[rev-vdW-DF2//r²SCAN+rVV10] amorphous SiO2 with 4.1×10¹⁴ OH/cm², trichloro(cyclopentadienyl)hafnium adsorbed on a full inhibitor layer of acetic acid (bound by AcOH + OH* → C2H3O2* + H2O; 3.4 per nm²), less one molecule per cell,, simulation cell cross-section 1.45 nm² (remark: not checked against measurements; one patch of a glass that a learned potential made; the slab has a lower form): molecular adsorption energy (negative if bound) = -0.78 eV